According to r2SCAN, Pb6S5 (space group C2/m) ((001) plane strained biaxially by +2%) has a N(E) within ~0.4 eV of EF of 0.148 states/eV per atom, an energy relative to the unstrained structure of 3.156 meV atom⁻¹ and an average in-plane stress (σxx + σyy)/2 (tensile > 0) of 0.916 GPa.